First-principles data

Crystal, Symmetry, System, Functional, "Calculated direct gap E_g,dir [eV]"
orthorhombic La3NbO7, Cmcm, -, DD-RSH-CAM+SOC, 5.504
triclinic C22H24S2, P-1, at 3 GPa, r2SCAN+D3(BJ), 2.560